Simulation summary

[DFT-PBEsol] Ti3VSi8 in C2, Ga substituting for Si (site 5 of 6), 1 in 24: substitution energy = 0.04 eV
[DFT (r2SCAN)] tetragonal Ti4WRu3 in P4/mmm, zirconium dopant on a titanium site (8-fold site), 1/16 substitution: substitution energy = 0.56 eV
[DFT (r2SCAN)] FePt2Ni in P4/mmm, Ir substituting for Ni, 1 in 8: substitution energy = 0.61 eV
[PET-OMat-S+D3(BJ) (machine-learned potential)] Mg2ScTaO6 in R3, Zr substituting for Sc, 1 in 4: substitution energy = 0.34 eV
[r2SCAN+D3(BJ)-ATM] In2AsSb in P4/nmm, S substituting for As, 1 in 8: substitution energy = -0.55 eV
[DFT (r2SCAN)] monoclinic Y2GaTe in C2/c, silicon dopant on a gallium site, 1/10 substitution: substitution energy = -0.29 eV
[DFT (LDA)] tetragonal Ga2SiS in I-42d, germanium dopant on a gallium site, 1/20 substitution (remark: doubtful: it includes the strain energy of another functional's geometry): substitution energy = 1.27 eV
[r2SCAN+SOC] triclinic MgPb3Sn2Te6 in P-1, antimony dopant on a tellurium site (next to 3 Pb and 3 Sn), 1/18 substitution (remark: doubtful: it includes the strain energy of another functional's geometry): substitution energy = 0.95 eV